Computed values

formula, space group, system, functional, remark, mean electron mass [electron masses]
Li2AgAsI6, R-3, at 2 GPa, DFT-PBEsol, -, 0.38
CdHfSiO5, C2/c, -, DFT (r2SCAN), -, 0.43
CdGeO4Rb2, I-4, -, DFT-PBEsol, -, 0.37
Ag2LiSbSe4, P-42m, -, hybrid DFT (HSE06), -, 0.76
KIn2GaI4, P2/m, -, DFT-PBEsol, doubtful, 0.27
H7Rb3Si, P4/mbm, same cell size and shape as K3SiH7, DFT (r2SCAN), -, 0.59
B2O9S2, C2, "+1.5% biaxial strain in (001), no Poisson relaxation", r2SCAN+D3(BJ), -, 0.64
Cs3NaNb4O12, Im-3m, -, r2SCAN+rVV10, -, 0.42
C8H6N2O2S4, P-1, at 1.5 GPa, DFT (r2SCAN), -, 0.79
ThZrTiO6, Cm, +0.8% uniaxial strain along [100], r2SCAN+rVV10, doubtful, 3.79
Al2O6SrZr, R32, -, mBJ, -, 1.54
C12H4F4Cl2Se2, P-1, -1.5% [010] uniaxial strain, HSE06+D3, doubtful, 2.59
CuLi2PS4, Pc, -, DFT (r2SCAN), doubtful, 1.18
α-nickel molybdate, -, under biaxial strain of +2.4% in the (001) plane, DFT-PBEsol, -, 1.64
InAl4P4As, I-4, -, hybrid DFT (HSE06), doubtful, 0.32
C11H15CuCl2N2O2, P1, -, rVV10, doubtful: the cell isn't fully relaxed, 5.73
Al3As7Ga3In, R3m, under biaxial strain of -2.25% in the (0001) plane, DFT (r2SCAN), -, 0.09
AgBrCaTe, R-3m, same cell size and shape as CaAgTeI, rMS-RPBEl, -, 0.34
AsHSr, R3m, under biaxial strain of +0.75% in the (0001) plane, PBEsol+D3, -, 0.35
chalcopyrite copper aluminum diselenide, -, -, hybrid DFT (HSE06), -, 0.16
m-lanthanum niobate, -, shear strain of +2.25% between the [100] and [010] directions, r2SCAN+D3(BJ)-ATM+SOC, -, 1.29
Se5Ta2, Pmmn, "-3% biaxial strain in (001), no Poisson relaxation", r2SCAN+D3(BJ), -, 0.29
BaSrLaNbO6, Cm, -, mBJ, doubtful, 1.50
MgO3Sn2, Pmn2_1, under biaxial strain of +2% in the (001) plane, DFT-PBEsol, -, 0.40